Simulation summary

Crystal  System  Functional  Remark  Result
am-Ga<sub>2</sub>O<sub>3</sub>  Ga atom (bonded to 5 O at 1.90 to 2.07 Å), melt-quench model no. 1, without defects  LAK on r2SCAN geometries  such values missed their lab check; a learned potential made the glass  quadrupole coupling C_Q of ⁷¹Ga 6.8 MHz
non-crystalline InGaZnO<sub>4</sub> formed by cooling at 3 kelvin per picosecond  Ga atom (bonded to 4 O; 3.53 Å from the defect) at an O vacancy holding one H (charge +1; as H on metal; the missing O was bonded to 2 In and 1 Ga; nearest metals Ga at 1.8 Å, In at 2.0 Å, In at 2.4 Å, Zn at 3.2 Å and Zn at 3.3 Å)  HSE06 on r2SCAN geometries  such values missed their lab check; a learned potential made the glass  quadrupole coupling C_Q of ⁷¹Ga 23.3 MHz
amorphous Ga-Zn-O with Ga:Zn = 2:1  Ga atom (bonded to 4 O; to 5 O without the defect; 3.48 Å from the defect) at an O vacancy (charge +2; the missing O was bonded to 3 Ga; nearest metals Ga at 2.4 Å, Ga at 2.5 Å, Ga at 2.6 Å, Ga at 2.8 Å and Zn at 3.0 Å)  LAK on r2SCAN geometries  such values missed their lab check; a learned potential made the glass; includes a lasting rearrangement of the glass  quadrupole coupling C_Q of ⁷¹Ga 19.4 MHz
amorphous In-Ga-Zn oxide (In:Ga:Zn = 1:3:2)  Ga atom (bonded to 4 O at 1.84 to 1.89 Å), defect-free, quenched sample 1  r2SCAN with semicore states  such values missed their lab check; a learned potential made the glass  quadrupole coupling C_Q of ⁷¹Ga -12.2 MHz
amorphous multicomponent oxide with In, Ga and Zn cations in a mole ratio of 3:1:1  Ga atom (bonded to 4 O at 1.80 to 1.94 Å), melt-quench model no. 3, without defects  r2SCAN  such values missed their lab check; a learned potential made the glass  quadrupole coupling C_Q of ⁷¹Ga 19.4 MHz; field-gradient asymmetry η 0.56
amorphous multicomponent oxide with In, Ga and Zn cations in a mole ratio of 2:2:1  Ga atom (bonded to 4 O at 1.84 to 1.85 Å), melt-quench model no. 4, without defects  r2SCAN  such values missed their lab check; a learned potential made the glass  quadrupole coupling C_Q of ⁷¹Ga -12.7 MHz; field-gradient asymmetry η 0.70
amorphous In-Ga-O with In:Ga = 3:1  Ga atom (bonded to 4 O; 3.03 Å from the defect) at an O vacancy (charge +2; the missing O was bonded to 3 In and 1 Ga; nearest metals In at 2.4 Å, In at 2.4 Å, In at 2.7 Å, Ga at 3.0 Å and Ga at 3.5 Å)  r2SCAN  such values missed their lab check; a learned potential made the glass; includes a lasting rearrangement of the glass  quadrupole coupling C_Q of ⁷¹Ga 17.0 MHz; field-gradient asymmetry η 0.80
amorphous multicomponent oxide with In, Ga and Zn cations in a mole ratio of 1:4:1  Ga atom (neighbours O at 1.87, 1.88, 2.03 and 2.08 Å; H at 1.56 Å; nearest metal Ga at 2.90 Å; 1.56 Å from the defect) at an O vacancy holding one H (charge -1; as H on metal; the missing O was bonded to 3 Ga; nearest metals Ga at 1.5 Å, Ga at 1.6 Å, Ga at 2.1 Å, Ga at 2.7 Å and Ga at 3.4 Å)  LAK on r2SCAN geometries  such values missed their lab check; a learned potential made the glass; metals trap two of the electrons, and in HSE06 such forms are almost never as stable as charge +1  quadrupole coupling C_Q of ⁷¹Ga 36.7 MHz; field-gradient asymmetry η 0.66
amorphous Ga-Zn-O with Ga:Zn = 5:1  Ga atom (bonded to 5 O; 2.08 Å from the defect) at an O vacancy holding one H (charge -1; as H on metal; the missing O was bonded to 2 Ga and 2 Zn; nearest metals Ga at 1.4 Å, Ga at 1.7 Å, Ga at 2.1 Å, Ga at 3.0 Å and Ga at 3.6 Å)  LAK on r2SCAN geometries  such values missed their lab check; a learned potential made the glass; metals trap two of the electrons, and in HSE06 such forms are almost never as stable as charge +1  quadrupole coupling C_Q of ⁷¹Ga -19.3 MHz
amorphous In-Ga-O with In:Ga = 1:5  Ga atom (bonded to 5 O; 3.91 Å from the defect) at interstitial H (charge +1; as a hydroxyl; nearest metals Ga at 2.3 Å, Ga at 2.4 Å, Ga at 2.5 Å, In at 3.1 Å and In at 3.2 Å)  LAK on r2SCAN geometries  such values missed their lab check; a learned potential made the glass  quadrupole coupling C_Q of ⁷¹Ga -18.2 MHz
amorphous multicomponent oxide with In, Ga and Zn cations in a mole ratio of 1:3:6  Ga atom (bonded to 4 O at 1.80 to 1.92 Å), melt-quench model no. 3, without defects  r2SCAN with semicore states  such values missed their lab check; a learned potential made the glass  quadrupole coupling C_Q of ⁷¹Ga -20.5 MHz
amorphous In-Ga-O with In:Ga = 1:1  Ga atom (bonded to 4 O; 2.37 Å from the defect) at interstitial H (charge +1; as a hydroxyl; nearest metals Ga at 2.4 Å, In at 2.7 Å, Ga at 2.8 Å, In at 2.9 Å and In at 3.1 Å)  HSE06 on r2SCAN geometries  such values missed their lab check; a learned potential made the glass; includes a lasting rearrangement of the glass  quadrupole coupling C_Q of ⁷¹Ga 18.2 MHz
amorphous Ga-Zn oxide (Ga:Zn = 1:2)  Ga atom (bonded to 4 O at 1.79 to 1.92 Å), defect-free, quenched sample 2  r2SCAN  such values missed their lab check; a learned potential made the glass  quadrupole coupling C_Q of ⁷¹Ga 19.3 MHz; field-gradient asymmetry η 0.59
amorphous multicomponent oxide with In, Ga and Zn cations in a mole ratio of 1:2:1  Ga atom (bonded to 4 O; 2.43 Å from the defect) at interstitial H (charge -1; as H on metal; nearest metals Ga at 1.6 Å, Ga at 2.4 Å, Ga at 2.7 Å, Ga at 2.8 Å and Zn at 3.4 Å)  r2SCAN  such values missed their lab check; a learned potential made the glass; usually not the lowest form at this charge  quadrupole coupling C_Q of ⁷¹Ga 20.3 MHz; field-gradient asymmetry η 0.44
amorphous multicomponent oxide with In, Ga and Zn cations in a mole ratio of 2:1:1  Ga atom (bonded to 4 O; 3.89 Å from the defect) at interstitial H (charge -1; as H on metal; nearest metals Zn at 1.6 Å, Ga at 1.8 Å, In at 3.0 Å, In at 3.2 Å and Zn at 3.3 Å)  HSE06 on r2SCAN geometries  such values missed their lab check; a learned potential made the glass; usually not the lowest form at this charge  quadrupole coupling C_Q of ⁷¹Ga -9.1 MHz
amorphous In-Ga-O with In:Ga = 2:1  Ga atom (bonded to 5 O; 3.83 Å from the defect) at an O vacancy holding two H (charge +2; as one H on metal and a hydroxyl; the missing O was bonded to 4 In; nearest metals In at 2.1 Å, In at 2.2 Å, In at 2.3 Å, In at 2.6 Å and In at 3.6 Å)  HSE06 on r2SCAN geometries  such values missed their lab check; a learned potential made the glass; the sign means little, as η is near 1  quadrupole coupling C_Q of ⁷¹Ga 6.7 MHz